Calculated properties

With rSCAN, we obtain for dirubidium telluride [Fm-3m, no. 225] (in the unit cell of Rb2Se) (remark: doubtful) a directional harmonic mean hole mass ⟨1/mh*⟩⁻¹ of 1.888 m_e.
With DFT-PBEsol, we obtain for Al2PSb [P-4m2, no. 115] (+2.4% strain applied along the [110] axis) an a-axis lattice constant of 4.140 Å, a unit cell dimension c of 5.779 Å, a density of 3.466 g/cm^3, an average nearest-neighbor distance of 2.481 Å, a minimum first-shell coordination distance d_min of P of 2.433 Å and a distance from P to its farthest first-shell neighbor of 2.433 Å.